hexagonal Mg2Ga in #190, 2 GPa by AM05 => density of states within about 0.4 eV of the Fermi level 0.333 states/eV per atom
InSiO3 in P-31m, on the lattice of InGeO3 by LAK => hole mass (harmonic mean over directions) 1.125 m_e
trigonal Mo4S5Se2Te in #156 by GFN1-xTB (tight binding) (remark: doubtful: it relaxed to a cell whose proportions differ from the given one's by over 8%) => calculated smallest direct gap 0.417 eV
CaLuCuS3 in Cmcm by DFT (r2SCAN) => hole mass (harmonic mean over directions) 0.750 m_e
tetragonal BaMn2As2 in #139 by SevenNet-0 (machine-learned potential) => volume 21 Å³ per atom
rhombohedral BaTl2Se2O8 in #166, +3.6% shear, axes [0001] and [11-20] by hybrid DFT (HSE06) => mean distance to the nearest neighbour 1.902 Å, shortest distance from O to its first shell of neighbours 1.639 Å, longest distance from O to its first shell of neighbours 1.643 Å
orthorhombic Pt4NiAl2Si3 in #38 by DFT (r2SCAN) => calculated band gap 0.0 eV
monoclinic SbSe2 in #12 by HSE06+D3(BJ) (remark: doubtful: it includes the strain energy of another functional's geometry) => energy of formation -0.2 eV per atom
orthorhombic Zr3Ga4 in #71 by OFR2 => density of states within about 0.2 eV of the Fermi level 0.445 states/eV per atom
rhombohedral W2Co3Ni3 in #155, (0001) in-plane biaxial strain of +2.25% by EAM (force field) => energy relative to the unstrained cell 10.69 meV/atom, mean in-plane stress, positive in tension 5.919 GPa
hexagonal Ni7Pb in #187 by BLYP => density of states within about 0.2 eV of the Fermi level 1.568 states/eV per atom, spin polarisation near the Fermi level -65.03 %, largest spin moment on one atom 0.593 μB
monoclinic CaAu2GeS2Se2 in #5, (100) in-plane biaxial strain of +2.4% by PBE0 => calculated band gap 2.4 eV
Mg2VO3 in Immm by vdW-DF-C09 => largest spin moment on one atom 2.379 μB
orthorhombic MoCoB2 in #62 by DFT (PBEsol) => volume 9 Å³ per atom
orthorhombic Ta2Co3NiSi4 in #21, keeping the Hf2Co3NiSi4 lattice by HISS => calculated band gap 0.0 eV
tetragonal VZnGa2 in #119, uniaxial ε_[001] = +2.4%, ε_⊥ = 0 by hybrid DFT (HSE06) => density of states within about 0.2 eV of the Fermi level 0.292 states/eV per atom, mean Fermi velocity 6.870 10⁵ m/s